Calculated properties

The (112̄0) surface plane of Ca₂Ni₃CuSi₂ in P3m1, trigonal (6.0 Å thick) was studied in r²SCAN, where its electron work function equals 3.8 eV.
Within DFT-LDA, the (001) surface of Ag4Zn2Ga5 in C2/m (12.6 Å film) is found to have an electron work function of 4.7 eV.
The (100) surface plane of Rh₃Pt in I4/mmm, tetragonal (3.8 Å thick) was studied in HISS, where its electron work function equals 5.5 eV.
The (110) surface plane of Ta₃Nb₄Mn in P4/mmm, tetragonal (9.1 Å thick) was studied in HISS (remark: doubtful: the cells may be in different spin or electronic states, so their differences needn't come from the stated change), where its electron work function equals 4.8 eV.